DFT results

According to HSE06 hybrid DFT, W2Pt2Se5Te3 (space group P3m1) (remark: doubtful: it includes the strain energy of another functional's geometry) has an energy of formation of -0.17 eV/atom.

According to r2SCAN meta-GGA, NaHgTe (space group C2/m) has an energy of formation of -0.59 eV/atom.

At the PET-OMat-S (machine-learned potential) level, TlSnBi (space group R3m) shows an energy of formation of 0.02 eV/atom.

According to optB88-vdW, Sb4As2SeS2 (space group P1) (P1 order) (remark: doubtful: it includes the strain energy of another functional's geometry) has an energy of formation of -0.15 eV/atom.

At the DFT-LDA level, Y2ZnAl (space group P4/mmm) shows an energy of formation of -0.42 eV/atom.

At the MACE-MPA-0 (machine-learned potential) level, BaPdRhGe2 (space group C2) shows an energy of formation of -0.70 eV/atom.

At the PET-OMat-S (machine-learned potential) level, Zn10SeSTe8 (space group C222) shows an energy of formation of -0.51 eV/atom.

According to rVV10, La2Pt4Al3Si (space group P-4m2) (remark: doubtful: it includes the strain energy of another functional's geometry) has an energy of formation of -1.06 eV/atom.

According to DFT (PBEsol), ScO2 (space group I41/amd) has an energy of formation of -2.51 eV/atom.

According to r2SCAN meta-GGA, Cu4AlGa3O8 (space group P1) has an energy of formation of -1.56 eV/atom.

At the DFT (PBEsol) level, PdPt6Ni5 (space group Immm) shows an energy of formation of -0.07 eV/atom.

At the r2SCAN meta-GGA level, PdSnF6 (space group R-3m) shows an energy of formation of -1.81 eV/atom.